Mo3W3K2Te6 (space group P21/m) | a learned potential, on a structure that the potential relaxed and DFT didn't | volume by a learned potential, on a structure that it relaxed and DFT didn't: 36.72 Å³ per atom | formation energy by a learned potential, on a structure that it relaxed and DFT didn't: -0.343 eV per atom | energy above rivals by a learned potential, on a structure that it relaxed and DFT didn't: 102 meV per atom
Na4GeO5 (space group P-1) | a learned potential, on a structure that the potential relaxed and DFT didn't | volume by a learned potential, on a structure that it relaxed and DFT didn't: 13.59 Å³ per atom | formation energy by a learned potential, on a structure that it relaxed and DFT didn't: -1.711 eV per atom | energy above rivals by a learned potential, on a structure that it relaxed and DFT didn't: 76 meV per atom
BaLiF3 (space group Pm-3m) | a learned potential, on a structure that the potential relaxed and DFT didn't | volume by a learned potential, on a structure that it relaxed and DFT didn't: 12.38 Å³ per atom | formation energy by a learned potential, on a structure that it relaxed and DFT didn't: -3.821 eV per atom | energy above rivals by a learned potential, on a structure that it relaxed and DFT didn't: -12 meV per atom
Ca3Ti4F22 (space group P2) | a learned potential, on a structure that the potential relaxed and DFT didn't | volume by a learned potential, on a structure that it relaxed and DFT didn't: 16.14 Å³ per atom | formation energy by a learned potential, on a structure that it relaxed and DFT didn't: -3.742 eV per atom | energy above rivals by a learned potential, on a structure that it relaxed and DFT didn't: 13 meV per atom
KAgO2 (space group C2/m) | a learned potential, on a structure that the potential relaxed and DFT didn't | volume by a learned potential, on a structure that it relaxed and DFT didn't: 15.72 Å³ per atom | formation energy by a learned potential, on a structure that it relaxed and DFT didn't: -0.716 eV per atom | energy above rivals by a learned potential, on a structure that it relaxed and DFT didn't: 9 meV per atom
NiTi2Si2 (space group P4/mbm) | a learned potential, on a structure that the potential relaxed and DFT didn't | volume by a learned potential, on a structure that it relaxed and DFT didn't: 13.75 Å³ per atom | formation energy by a learned potential, on a structure that it relaxed and DFT didn't: -0.698 eV per atom | energy above rivals by a learned potential, on a structure that it relaxed and DFT didn't: 67 meV per atom
Ba4Mn2O5S (space group C2221) | a learned potential, on a structure that the potential relaxed and DFT didn't | volume by a learned potential, on a structure that it relaxed and DFT didn't: 20.30 Å³ per atom | formation energy by a learned potential, on a structure that it relaxed and DFT didn't: -2.467 eV per atom | energy above rivals by a learned potential, on a structure that it relaxed and DFT didn't: 87 meV per atom
BiNi2Li (space group Fm-3m) | a learned potential, on a structure that the potential relaxed and DFT didn't | volume by a learned potential, on a structure that it relaxed and DFT didn't: 14.12 Å³ per atom | formation energy by a learned potential, on a structure that it relaxed and DFT didn't: -0.084 eV per atom | energy above rivals by a learned potential, on a structure that it relaxed and DFT didn't: 139 meV per atom
NaSbTe2 (space group P63mc) | a learned potential, on a structure that the potential relaxed and DFT didn't | volume by a learned potential, on a structure that it relaxed and DFT didn't: 30.67 Å³ per atom | formation energy by a learned potential, on a structure that it relaxed and DFT didn't: -0.500 eV per atom | energy above rivals by a learned potential, on a structure that it relaxed and DFT didn't: 6 meV per atom
GaZnCoLi (space group F-43m) | a learned potential, on a structure that the potential relaxed and DFT didn't | volume by a learned potential, on a structure that it relaxed and DFT didn't: 12.43 Å³ per atom | formation energy by a learned potential, on a structure that it relaxed and DFT didn't: -0.223 eV per atom | energy above rivals by a learned potential, on a structure that it relaxed and DFT didn't: 44 meV per atom
CuLiSi (space group P63/mmc) | a learned potential, on a structure that the potential relaxed and DFT didn't | volume by a learned potential, on a structure that it relaxed and DFT didn't: 12.94 Å³ per atom | formation energy by a learned potential, on a structure that it relaxed and DFT didn't: -0.114 eV per atom | energy above rivals by a learned potential, on a structure that it relaxed and DFT didn't: 82 meV per atom
Ni3GeO5 (space group C2/m) | a learned potential, on a structure that the potential relaxed and DFT didn't | volume by a learned potential, on a structure that it relaxed and DFT didn't: 9.88 Å³ per atom | formation energy by a learned potential, on a structure that it relaxed and DFT didn't: -1.493 eV per atom | energy above rivals by a learned potential, on a structure that it relaxed and DFT didn't: 65 meV per atom